DFT results

LiZn, thin (111)-oriented layer, thickness ≈ 14 Å, Cd substituted for the outermost Zn by PBEsol -> work function 3.94 eV
L10 NiFe(1 1 0) surface in P4/mmm, #123, 8.7 Å thick film by PBEsol -> work function 4.72 eV
tetragonal FeGa₃(0 0 1) surface in P4₂/mnm, #136, 16.4 Å thick film by AM05 (remark: doubtful) -> work function 4.31 eV
orthorhombic CoCuGeSi(0 1 0) surface in Pmn2₁, #31, 16.9 Å thick film by PBE -> work function 4.73 eV
tetragonal CaBeZnGe₂(1 0 0) surface in P4/nmm, #129, 8.1 Å thick film by LDA -> work function 4.21 eV
orthorhombic PdPtSi₂(1 0 0) surface in Pmn2₁, #31, 5.4 Å thick film by revPBE -> work function 4.59 eV
tetragonal InGaBi₂(0 0 1) surface in P-4m2, #115, 9.6 Å thick film by PBE+D3(BJ) -> work function 4.36 eV
MoP2 in C2/m, (100) surface, 11.1 Å film by PBEsol -> work function 4.67 eV